- Ga3Al4P6As (R3m): MACE-MPA-0 (machine-learned potential) (remark: without LO-TO splitting) highest-frequency Γ mode without LO–TO splitting 437 cm⁻¹
- Ba2Mo2CO5 (P4/mmm): HSE06 (remark: without LO-TO splitting) highest-frequency Γ mode without LO–TO splitting 714 cm⁻¹